Computed values

At the r²SCAN level, YIr(CN)₄ in I4/m, tetragonal shows a G of 18 GPa and a modulus of elasticity in tension of 38 GPa.

According to derived from HSE06, and from the study of a defect (r2SCAN, against HSE06's band edges), a Ca atom occupying a Dy lattice site in Pr₆Dy₉H₄O₁₅F₁₁ in Cm, monoclinic (remark: 4f levels left out) has an energy separation between the dopant's acceptor level and the closer band edge of 2.41 eV.

At the r2SCAN+rVV10 level, Rb₅C₆ in C222₁, orthorhombic shows a volume per atom of 37.8 Å³/atom.

At the r2SCAN+rVV10 level, Sr4Mg2Sb2S3 in P-3m1 shows a volume per atom of 28.5 Å³/atom.

According to r²SCAN, BaThS₃ in Pnma, orthorhombic has a ρ of 5.61 g/cm^3, a signed distance to the hull of all other phases (positive above) of 20 meV/atom and a cohesive energy of 5.76 eV per atom.

At the RPBE level, the (11-20) surface of Ir5Be3Si2 in R-3m shows a H adsorption energy (RPBE) of -0.54 eV.

At the r²SCAN level, rock salt BaO in Fm3̄m, cubic shows an elongation of the equilibrium crystal shape of 1, a flatness of the Wulff construction of 1, a fraction of the Wulff shape covered by the predominant {hkl} family of 100 %, a weighted surface energy γ̄ (Wulff shape) of 0.39 J m-2, an E_f of a 5 nm nanoparticle of -2.681 eV per atom and a sphericity of the equilibrium crystal shape of 0.81.

According to B3LYP, K₂₃In(CN₂)₁₂ in Cm, monoclinic has a volume per atom of 18.9 Å³/atom.

According to r²SCAN, interstitial Ag in TlBa2F7 in R-3 has a V(host + one Ag atom) − V(host) of -2.4 Å³ and an Ag-induced change in net cell magnetic moment (one atom added) of 0.00 μ_B.

According to r2SCAN+rVV10, K3BiTe3 in P213 has a ρ of 4.34 g/cm^3, a signed distance to the hull of all other phases (positive above) of -13 meV/atom and a cohesive energy of 2.78 eV per atom.

According to r²SCAN, ZrTaC₂ in Fd3̄m, cubic has a total magnetic moment per atom of 0.00 μB per atom.

At the r2SCAN+rVV10 level, NiB₃₆N₃₆ in P3m1, trigonal shows a volume per atom of 9.0 Å³/atom.

At the r²SCAN level, Y6Hf5N9 in R-3m shows a volume per atom of 14.5 Å³/atom.

According to r2SCAN+rVV10, Se₅S (111̄) in P1, triclinic has a γ_surf of 0.21 J m-2.

At the r²SCAN level, interstitial H in half-Heusler LiGaSn in F-43m shows a H-induced change in net cell magnetic moment (one atom added) of 0.00 μ_B.

According to the RPA on formation and cohesion (on r2SCAN's orbitals), Ti4Ni3Pd9 in P-6m2 has a cohesive energy E_coh from ACFDT-RPA of 4.57 eV per atom.

According to r²SCAN, AgSbTeO₆ in P312, trigonal has a bulk modulus of 84 GPa.

At the r2SCAN+D4 level, BiCdO₂Cl in P4mm, tetragonal shows a total magnetic moment per atom of 0.00 μB per atom.

At the r²SCAN level, ScW₂B₄ (110) in Immm, orthorhombic shows a work function φ of 4.24 eV.

At the r²SCAN level, the (110) surface of MgIn2O4 in Imma shows an E_vac − E_VBM of 5.64 eV.

At the HSE level, Rb₃CoSe₃ in Cmce, orthorhombic shows a calculated E_g of 1.42 eV.

At the r²SCAN level, the neutral Sn vacancy in Sm₄RhSn₄ in C2/m, monoclinic (remark: 4f moments left out) shows a ΔM_tot per vacancy of 0.00 μ_B.

At the r²SCAN level, Y₁₂Co₃₅AlB₂₄ in Cmmm, orthorhombic (remark: the magnetic order is undecided) shows a largest atomic magnetic moment of 0.67 μ_B, a net magnetization of 0.02 T and an absolute spin polarisation at the Fermi level of 3 %.

According to r²SCAN, GdBiV₅O₁₄(AsO₄) in C2, monoclinic (remark: the magnetic order is undecided) has a largest atomic magnetic moment of 6.89 μ_B, a net magnetization of 0.21 T and an energetic preference for ferromagnetism over the lowest-lying alternative ordering of 0.0 meV per magnetic atom.

At the r²SCAN level, Cu₂MgGeSe₄ in I4̄, tetragonal shows a volume per atom of 22.6 Å³/atom.

According to r²SCAN, RbSr₃AsI₄ in P2₁/m, monoclinic has a ρ of 3.89 g/cm^3, a signed distance to the hull of all other phases (positive above) of 29 meV/atom and a cohesive energy of 3.34 eV per atom.

According to r²SCAN, CoNiSn₃ in Pnma, orthorhombic has a ΔH_f of -0.02 eV per atom.

At the the study of doping limits (r2SCAN+rVV10, against HSE06's band edges) level, Cs₂In₆Ge₃Te₁₄ in P3̄m1, trigonal shows a p-type doping limit relative to the valence band maximum of 0.39 eV.

According to r²SCAN, LiNi₈Ga₃O₁₆ in C2, monoclinic (remark: the magnetic order is undecided) has a total magnetic moment per atom of 0.36 μB per atom.

At the r2SCAN+rVV10 level, Ba₅Ge₃O (100) in P4/ncc, tetragonal shows a γ_surf of 0.54 J m-2.

According to r2SCAN+rVV10, CaAlC (011̄8) in R3̄m, rhombohedral has a γ_surf of 1.09 J m-2.

According to r²SCAN, SrPbAl4O2(BO3)4 in P-1 has a volume per atom of 12.7 Å³/atom.